aluminum nitride, zinc-yttrium pair ($\mathrm{Zn_{Al}}$–$\mathrm{Y_{Al}}$), charge +1, spin 1, about C1 symmetry, nucleus: N with 3 Al at 1.86 to 1.90 Å and 1 Zn at 1.93 Å, 2.95 Å from the atom with the most spin
functional: HSE06 hybrid DFT
principal component of A(¹⁴N) with the smallest absolute value: 0.76 MHz
principal component of A(¹⁴N) with the second-largest magnitude: -1.34 MHz
A(¹⁴N) principal value (largest in magnitude): 12.4 MHz
core-polarization correction to the ¹⁴N Fermi-contact hyperfine coupling: -5.17 MHz

c-boron nitride, vacancy-carbon pair ($\mathrm{Va_{B}}$–$\mathrm{C_{N}}$), charge -1, spin 1/2, about Cs symmetry, nucleus: N with 3 B at 1.50 to 1.52 Å, with the most spin, mean of 2 alike
functional: HSE06 hybrid DFT
principal component of A(¹⁴N) with the smallest absolute value: 22.6 MHz
principal component of A(¹⁴N) with the second-largest magnitude: 23.0 MHz
A(¹⁴N) principal value (largest in magnitude): 94.0 MHz
core-polarization correction to the ¹⁴N Fermi-contact hyperfine coupling: -23.4 MHz

gallium nitride, nitrogen-silicon pair ($\mathrm{N_{i}}$–$\mathrm{Si_{Ga}}$), charge +1, spin 1/2, about Cs symmetry, nucleus: N with 1 N at 1.35 Å and 2 Ga at 1.90 Å, part of the defect and with the most spin
functional: HSE06 hybrid DFT
principal component of A(¹⁴N) with the smallest absolute value: -4.63 MHz
principal component of A(¹⁴N) with the second-largest magnitude: -6.21 MHz
A(¹⁴N) principal value (largest in magnitude): 101 MHz
core-polarization correction to the ¹⁴N Fermi-contact hyperfine coupling: -35.6 MHz